Formula & Space group & System & Theory & Remark & Result \\
\hline
Zn$_{3}$Cd$_{3}$SSe$_{5}$ & P3m1 & neutral $\mathrm{V_{Se}}$ center (site 2 of 5), 36-atom simulation cell & GW (G₀W₀@r2SCAN) & - & calculated gap between filled and empty levels 1.726 eV \\
CdAg$_{2}$SiSe$_{3}$Te & Cm & $\mathrm{Ga_{Cd}}$ center, substituted fraction x = 1/4 & DFT (PBEsol) & - & calculated gap between filled and empty levels 0.000 eV \\
In$_{7}$As$_{5}$Sb$_{2}$ & I$\bar{4}$m2 & - & MS0 & - & calculated gap between filled and empty levels 0.000 eV \\
Al$_{2}$In$_{3}$P$_{4}$Sb & Cm & neutral $\mathrm{V_{In}}$ center (site 3 of 3), 30-atom simulation cell & HSE06 hybrid DFT & - & calculated gap between filled and empty levels 0.000 eV; largest spin moment on one atom 0.340 μB \\
ilmenite-type ZnGeO$_{3}$ & R$\bar{3}$ & $\mathrm{Te_{Zn}}$ center, substituted fraction x = 1/8 & HSE06 hybrid DFT & - & calculated gap between filled and empty levels 1.506 eV \\
Pb$_{8}$S$_{5}$SeTe$_{2}$ & P2/m & neutral $\mathrm{V_{S}}$ center (site 3 of 3), 32-atom simulation cell & DD-RSH-CAM & doubtful & calculated gap between filled and empty levels 0.000 eV \\
CaCrF6 & R-3 & - & LC-ωPBE & - & calculated gap between filled and empty levels 9.124 eV; largest spin moment on one atom 1.718 μB \\
CdSnO3 & Pnma & Bi substituting for Sn, 12.5% Bi & HSE06 hybrid DFT & - & calculated gap between filled and empty levels 0.000 eV \\
Ge$_{5}$Si & R32 & neutral $\mathrm{Si_{i}}$ center, 48-atom simulation cell & GFN1-xTB (tight binding) & - & calculated gap between filled and empty levels 0.000 eV \\
PtHfGe & Pnma & - & rSCAN & - & calculated gap between filled and empty levels 0.000 eV \\
VTa$_{2}$O$_{6}$ & P4$_{2}$/mnm & $\mathrm{S_{O}}$ center (site 2 of 2), substituted fraction x = 1/24 & DFT (PBEsol) & not the ground state; doubtful: the moment doesn't fit the electron count, so bands are partly filled on this k-mesh & calculated gap between filled and empty levels 0.000 eV \\
Ge2Si5 & I-4m2 & neutral Ge vacancy (site 1 of 2), 70-atom cell & r2SCAN meta-GGA & - & calculated gap between filled and empty levels 0.069 eV \\
Cd$_{2}$SeTe & Pmc2$_{1}$ & $\mathrm{Sb_{Se}}$ center, substituted fraction x = 1/8 & DFT-LDA & doubtful: the moment doesn't fit the electron count, so bands are partly filled on this k-mesh & calculated gap between filled and empty levels 0.000 eV \\
SnGeSTe & Pm & neutral $\mathrm{S_{Te}}$ center, 32-atom simulation cell & AM05 & - & calculated gap between filled and empty levels 0.085 eV \\
antiperovskite Ca3SnO & Pm-3m & - & SCAN+rVV10 & - & calculated gap between filled and empty levels 0.064 eV \\
In$_{7}$As$_{2}$Sb$_{5}$ & P1 & - & HSE06 hybrid DFT & doubtful: the step to a band edge, which was taken from another method's bands, may not hold here & calculated gap between filled and empty levels 0.144 eV \\